Simulation summary

Crystal	Space group	System	Theory	Remark	ΔE_f [eV per atom]	experiment
tetragonal Ti2CTe2	#139	-	r²SCAN+rVV10	-	-0.59	-
orthorhombic ordered SnS0.5Se0.5	#38	-	r²SCAN+rVV10	doubtful: it includes the strain energy of another functional's geometry	-0.50	-
orthorhombic AuAg2Sn	#38	-	r²SCAN+rVV10	doubtful: it includes the strain energy of another functional's geometry	-0.02	-
rhombohedral ordered In0.8Al0.2Sb	#160	-	PBEsol	-	-0.07	-
Janus SnSSe	#156	-	PBE	doubtful: it includes the strain energy of another functional's geometry	-0.32	-
monoclinic SnPtS4	#12	-	r²SCAN+rVV10	-	-0.57	-
SrSnZr2O6	P4/mmm	-	SevenNet-l3i5 (machine-learned potential)	-	-2.72	-
NiSi2	Fm-3m	-	PBEsol	-	-0.45	formation enthalpy -20.7 kcal/mol (CaF2 type)
hexagonal TiV	#187	-	PBE	-	0.20	-
WTiCSi	R3m	-	PBE	-	-0.36	-
tetragonal ordered W0.5Mo0.5Se3	#99	-	rSCAN	doubtful: it includes the strain energy of another functional's geometry	0.08	-
ZrVSi2	P21/m	-	PBEsol	-	-0.65	-
orthorhombic In3P2As	#44	-	PBE+D3	doubtful: it includes the strain energy of another functional's geometry	-0.26	-
Sr2ScBiO6	P4/mmm	-	PBEsol	-	-2.42	-
monoclinic YLuSi2O7	#5	-	PBE	doubtful: it includes the strain energy of another functional's geometry	-3.16	-
tetragonal HfPdGe	#129	-	PET-MAD-S 1.6 (machine-learned potential)	-	-0.32	-
SiIn	F-43m	-	PBE	-	0.48	-
CdMnSe2	P3m1	-	r²SCAN+rVV10	doubtful: it includes the strain energy of another functional's geometry	-0.79	-
tetragonal Sn2N	#141	-	PBEsol	-	0.35	-
ScTaP2Cl2	P2/m	-	PET-MAD-S 1.6 (machine-learned potential)	doubtful: it includes the strain energy of another functional's geometry	-0.89	-
tetragonal Mn2PtNi5	#123	-	PBEsol	-	-0.14	-
rhombohedral ordered GeTe0.75Se0.25	#160	-	PBEsol	-	-0.12	-
monoclinic HfZrSn2S8	#12	-	r²SCAN+rVV10	doubtful: it includes the strain energy of another functional's geometry	-1.17	-
CdInAlO4	R3m	-	r2SCAN	doubtful: it includes the strain energy of another functional's geometry	-2.15	-
hexagonal NbW2MoS8	#187	-	rVV10	-	-0.97	-
orthorhombic YAlGa	#63	-	vdW-DF-C09	doubtful: it includes the strain energy of another functional's geometry	-0.63	-
α-caustic soda	-	initially P21/m	r2SCAN	-	-1.46	formation enthalpy -425 kJ/mol (rhombic, 298 K)
cubic NbMo	#221	-	PBEsol	doubtful: it includes the strain energy of another functional's geometry	-0.12	-
tetragonal Ti2MnIr	#123	-	PET-OMat-S (machine-learned potential)	-	-0.71	-
BaCaF4	R-3m	-	r2SCAN	doubtful: it includes the strain energy of another functional's geometry	-4.14	-
orthorhombic strontium dichloride	#58	-	rSCAN	doubtful: it includes the strain energy of another functional's geometry	-2.77	SrCl2 (Fm-3m): formation enthalpy -828 kJ/mol, or -2.86 eV/atom (standard enthalpy, from Born-Haber cycle data)
SrAl2TiO6	I-42m	-	r2SCAN	-	-3.08	-